Simulation summary

B atom occupying an Ta site in amorphous Ni₅₀Ta₅₀, average over sites by PBEsol on r2SCAN geometries (remark: the same calculation in r2SCAN missed its lab check; a learned potential made the glass; some hops differ from the host atom's; only 1 site gave a value; sites were chosen for an easy hop of the host's atom) -> vacancy-hop activation energy relative to Ta self-diffusion (migration barrier difference minus binding energy) 1.04 eV
Re atom occupying an Ta site in amorphous Ni₅₀Ta₅₀, average over sites by r2SCAN meta-GGA (remark: this method missed its lab check; a learned potential made the glass; only 2 sites gave a value; sites were chosen for an easy hop of the host's atom) -> vacancy-hop activation energy relative to Ta self-diffusion (migration barrier difference minus binding energy) 1.22 eV
Sb atom occupying an Ta site in amorphous Ir₄₅Ta₅₅, average over sites by RPBE on r2SCAN geometries (remark: the same calculation in r2SCAN missed its lab check; a learned potential made the glass; only 2 sites gave a value; sites were chosen for an easy hop of the host's atom) -> vacancy-hop activation energy relative to Ta self-diffusion (migration barrier difference minus binding energy) -0.88 eV
P atom occupying an Ta site in amorphous Ir₄₅Ta₅₅, average over sites by RPBE on r2SCAN geometries (remark: the same calculation in r2SCAN missed its lab check; a learned potential made the glass; only 1 site gave a value; sites were chosen for an easy hop of the host's atom) -> vacancy-hop activation energy relative to Ta self-diffusion (migration barrier difference minus binding energy) 0.47 eV